Calculated properties

crystal & symmetry & case & method & calculated electronic band gap [eV] \\
\hline
AlGaN2 & P3m1, No. 156 & +2% biaxial strain in the (0001) plane & HSE06@PBE & 3.41 \\